DFT results

Compound & Space group & Case & measured & Method & Remark & Result \\
\hline
BaPbSn$_2$O$_6$ & P4/mmm, no. 123 & - & - & GGA-PBEsol & - & θ$_D$^el 457.8 K \\
MgPbO$_2$ & P4mm, no. 99 & - & - & rev-vdW-DF2 & - & theoretical density 6.190 g cm⁻³; average nearest-neighbor distance ⟨d$_{NN}$⟩ 2.144 Å; lattice parameter along the a axis 3.985 Å; unit-cell edge length c 13.36 Å; average distance from the Pb site to its 4 nearest neighbors 2.330 Å \\
MnFe2 & Fmmm & -1.6% biaxial strain in the (010) plane & - & GGA-PBE & - & lattice parameter along the a axis 2.752 Å; lattice parameter b 4.032 Å; unit-cell edge length c 11.88 Å; theoretical density 8.399 g cm⁻³; average nearest-neighbor distance ⟨d$_{NN}$⟩ 2.405 Å; minimum first-shell coordination distance d$_{min}$ of Fe 2.405 Å \\
Ba$_2$ZrTiO$_6$ & I4/mmm, no. 139 & lattice fixed to that of Ba$_2$ZrPbO$_6$ & - & r2SCAN meta-GGA & doubtful & harmonic average of the effective mass of holes over crystal directions 1.329 mₑ \\
zincblende SiGe & - & - & Si0.5Ge0.5 (alloy, amorphous): optical gap = 1.43 eV (film, hydrogenated a-Si,Ge:H, about 50 at.% Ge, magnetron sputtered, Tauc plot) & GGA-PBEsol & - & theoretical energy band gap 0.47 eV \\
CsKMgS$_2$ & P-4m2, no. 115 & - & - & PET-OMAD-S (machine-learned potential) & - & single-crystal elastic constant C44 8.61 GPa; Hill-averaged Poisson ratio 0.352 \\
Zn$_2$GeSiN$_4$ & Pc, no. 7 & - & - & revPBE+D3(BJ) & doubtful: it includes the strain energy of another functional's geometry & formation enthalpy -0.57 eV/atom \\
CrTaO$_4$ (chromium(III) tantalate) & I4$_1$md, no. 109 & +2.4% biaxial strain parallel to (110), zero out-of-plane strain & - & CHGNet 0.3.0 (machine-learned potential) & - & strain-induced change in total energy 16.03 meV per atom; mean in-plane stress σ$_∥$ (positive = tensile) 9.222 GPa \\
Co2Si & Pnma & spins alternating (010) planes & Co2Si (C37, Pnma): density = 7.28 g/cm³ & GGA-PBE & - & theoretical density 7.625 g cm⁻³; average nearest-neighbor distance ⟨d$_{NN}$⟩ 2.303 Å \\
ScFeSi & Pnma & - & - & GGA-PBE & - & formation enthalpy -0.68 eV/atom \\
Pb2Ge5Si5 & P3m1 & - & - & GGA-PBE & - & DOS within ~0.4 eV of E$_F$ 0.123 states/eV per atom \\
Li$_2$NbVF$_6$ & R3, no. 146 & [0001]–[11-20] shear strain: +3.38% & - & r2SCAN meta-GGA & doubtful & theoretical E$_g$^dir 0.543 eV \\